## gas-phase abstraction pathway from Ti(CH3)Cl3 + H to Ti(CH2)Cl3 + H2
ωB97X-D3(BJ) results
Hirshfeld charge of Ti in the first product: 0.43 e
H–H bond distance (new bond, second product): 0.76 Å
MBO of the newly formed H–H bond in the second product: 1.00